- Ba14LiNa14N6 (Fm-3m, no. 225): r2SCAN elastic constant (C11) 11.5 GPa, elastic constant (C12) 5.3 GPa, elastic constant (C44) 4.9 GPa
- CuBaSb2 (Cmcm, no. 63): r2SCAN+rVV10 elastic constant (C44) 23.8 GPa, elastic constant (C55) 18.6 GPa, elastic constant (C66) 38.4 GPa
- Pr3Sb5O12 (I-43m, no. 217): r2SCAN elastic constant (C11) 122 GPa, elastic constant (C12) 31.3 GPa, elastic constant (C44) 38.3 GPa
- SrCuS2O8 (P-1, no. 2): r2SCAN elastic constant (C11) 165 GPa, elastic constant (C12) 45.9 GPa, elastic constant (C13) 45.7 GPa, elastic constant (C22) 101 GPa, elastic constant (C23) 37.9 GPa, elastic constant (C33) 78.9 GPa
- Sc4PSe3 (I4/mmm, no. 139): r2SCAN elastic constant (C11) 219 GPa, elastic constant (C12) 29.1 GPa, elastic constant (C13) 33.4 GPa, elastic constant (C33) 178 GPa, elastic constant (C44) 39.6 GPa, elastic constant (C66) 41.7 GPa
- Cs2CrF6 (Fm-3m): r2SCAN+U elastic constant (C11) 24.4 GPa, elastic constant (C12) 15.4 GPa, elastic constant (C44) 7.2 GPa
- Y4CoZn (C2/c): r2SCAN elastic constant (C46) 1.6 GPa
- Tl2(C2H2O4)(C2O4) (P2_1/c, no. 14): r2SCAN+rVV10 elastic constant (C46) -0.7 GPa